{"compound": "CuNi2O3", "space_group": "C2/m", "system": "-2.4% uniaxial strain along [001]", "method": "PBEsol", "electronic DOS in a window of about ±0.4 eV centered on the Fermi energy [states/eV per atom]": 0.482, "DOS spin polarization near E_F [%]": -9.14, "highest spin moment of any atom [μB]": 1.209, "E(ε) − E(0) [meV per atom]": 2.516, "σ (uniaxial, tension positive) [GPa]": -3.428}
{"compound": "CsCl-type SiRu", "space_group": "Pm3̄m", "method": "rSCAN", "remark": "doubtful", "electronic DOS in a window of about ±0.2 eV centered on the Fermi energy [states/eV per atom]": 0.107}